Simulation summary

crystal  case  theory  remark  segregation energy vs. lowest-energy bulk site in Ru (E_seg < 0: bound) [eV]
interstitial sulfur at an asymmetric 70° grain boundary in hexagonal close-packed ruthenium, boundary planes (10 -6 -4 1)/(8 -6 -2 -9)  site ranked 69 of 76 from the most stable by a learned potential, 0.99 solute atoms per nm²  RPBE  not checked against measurements  0.10